Q: What does hybrid DFT (HSE06) give for sulfur at the oxygen position (S_O) (6-fold site) in Li₃SbO₄ (space group P2/c, #13) (S doping level: 4.17%)?
A: The calculated largest E_g near the Fermi energy is 3.825 eV and the calculated highest occupied to lowest unoccupied eigenvalue gap is 3.825 eV.

Q: What does DFT-PBEsol give for WTiGe₄ (space group F222, #22)?
A: The atomic volume is 15.2 Å^3/atom.